First-principles data

Q: What does the RPA on the volume (on r2SCAN's orbitals) give for Cs2H2O4Si (P-1)?
A: The equilibrium volume V0 within the random phase approximation (RPA) is 16.63 A^3/atom.